vdW-DF3-opt2 predicts that a (010)-oriented SiC surface (Amm2) (12.6 Å thick) (remark: doubtful: it includes the strain energy of another functional's geometry) has a surface energy of 2.50 J/m². Experimentally, SiC (hexagonal, P63mc) has a mean surface energy of 3 J/m².